Computed values

compound & space group & method & remark & lowest zone-center optical phonon frequency (negative if imaginary) [1/cm] \\
\hline
O$_8$SbV$_3$Zn$_2$ & No. 166 & DFT-PBEsol & not the ground state & 92.40 \\
Ag$_4$MgTi & No. 65 & DFT-PBEsol & - & 18.11 \\
CaN6 & P21/m & DFT-r2SCAN & - & 63.71 \\
ZnCN$_2$ (zinc cyanamide) & No. 194 & PET-OMat-S (machine-learned potential) & - & 47.22 \\
Pb$_3$Y & No. 221 & PET-MAD-S 1.6 (machine-learned potential) & - & 58.77 \\
W3C2 & Cmcm & DFT-PBEsol & - & 47.54 \\
Ti3Si2O & C2/m & DFT-PBEsol & - & -131.5 \\
Ca4Zr3O10 & I4/mmm & rigid-ion Morse (force field) & - & -97.78 \\